We ran r²SCAN on r²SCAN+rVV10 geometries on a surface As atom (bonded to 3 Ga, and to Ti of the adsorbate; 0.3 Å below the adsorbate-free surface's top heavy atom) beside the adsorbed product of the step TiCl4 → TiCl3* + Cl* on clean (110)-oriented GaAs surface (coverage 0.74 per nm²) (remark: the product may have lower forms) and found that its Bader charge on As in the ground state is -0.83 e and its Bader charge of As with the core hole (hole charge included) is -0.84 e.

We ran r²SCAN with semicore states on a Zn atom (bonded to 5 O at 1.99 to 2.20 Å) in amorphous In-Zn oxide (In:Zn = 2:1) (defect-free, quenched sample 7) (remark: such values missed their lab check; a learned potential made the glass) and found that its electric quadrupole interaction constant C_Q(⁶⁷Zn) is -21.1 MHz.

We ran DD-PBE0 on HSE06 geometries on the manganese–aluminum complex (MnGa–AlGa) in GaN (charge +1, spin 3/2, about C1 symmetry, nucleus: N with 1 Mn at 1.88 Å and 3 Ga at 2.00 to 2.01 Å, 1.88 Å from the atom with the most spin) and found that its isotropic hyperfine parameter A_iso of ¹⁴N is -3.20 MHz, its nitrogen-14 anisotropic hyperfine parameter (A∥ − a)/2 is -2.14 MHz, its ¹⁴N nuclear quadrupole coupling constant is 1.33 MHz and its local spin population from Voronoi analysis is -0.073 electrons.

We ran PBEsol ΔSCF on r²SCAN+rVV10 geometries on an I atom (bonded to 2 Hf of the surface) of reacted TiI4 (split into I3Ti (on Hf and O) and I (on Hf)) on pristine (1̄11) facet of m-HfO₂ (coverage 0.76 per nm²) (remark: its lab check passed, but had no case like this; other products may be lower) and found that its I 3d5/2 core ionization energy (relative to the vacuum level of the surface with no adsorbate, calibrated using one experimental peak) is 624.13 eV.

We ran r²SCAN with a full core hole on an O atom (neighbours Zn at 1.97 Å (which has 4 O), In at 2.10 Å (5 O), In at 2.20 Å (6 O)) in amorphous InGaZnO_x (In/Ga/Zn molar ratio 3/1/1) (defect-free, quenched sample 5, 1 eV broadening, energy scale calibrated to ZnO's measured peak) (remark: not checked against measurements; a learned potential made the glass) and found that its O K-edge absorption cross section at the 1st of 2 peaks is 1.01 Mb and its maximum cross-section σ_max of O K-edge absorption peak 2 of 2 is 0.73 Mb.

When Si₃H₈* → SiH₃SiH₂* + SiH₃* on tetragonal WSi₂(112) (Si-terminated) with 9.6 CO/nm² preadsorbed (1.24 nm² cell) is calculated with harmonic transition-state theory on optB88-vdW//rev-vdW-DF2 (remark: the same calculation in rev-vdW-DF2 missed its lab check on clean surfaces' barriers; the surface itself rearranges; the layer rearranges into a lower form than its reference; the layer has a lower arrangement that the search missed; counts from the reactant's rearranged layer; the search may have missed a lower arrangement of the layer; may include a further rebuilding of the surface; the layer is metastable; a lower path may have been missed; no saddle, and the path may rise further), the lg(k_fwd/s⁻¹) at 200 °C is -15.3, the lg(k_fwd/s⁻¹) at 300 °C is -10.3 and the lg(k_fwd/s⁻¹) at 400 °C is -6.7.

We ran r²SCAN + T-matrix and Boltzmann transport on a cobalt-for-indium substitution (CoIn) in cubic In₂O₃ (S6-symmetric In site, charge +1, 1 unpaired electron, no free-carrier scattering, 1e20 defects/cm³) (remark: this method missed its lab check on dopants that give free carriers; leaves out scattering by the defect's spin or reorientation; the change in the bonds probably reaches beyond the atoms calculated) and found that its LTC at 300 K with the defect modelled solely by its mass difference ΔM is 13.1 W/(m·K).

We ran r²SCAN on the lithium–boron complex (Liᵢ–B_Ge) in Ge (at the measured lattice, charge 0, atom: Li with 1 B at 2.29 Å and 9 Ge at 2.53 to 2.91 Å, part of the defect) and found that its ground-state Bader charge of Li is 0.83 e.